HSE06 gives P(Al) in α-Al2O3 [R-3c] (charge -1, spin 1/2, about C3 symmetry, nucleus: Al with 6 O at 1.84 to 1.98 Å, 3.19 Å from the atom with the most spin, mean of 3 alike) a ²⁷Al nuclear quadrupole coupling constant (NQCC) of -3.96 MHz, an electric field gradient asymmetry parameter of 0.35 and a net spin within the atom's Voronoi cell of 0.000 electrons.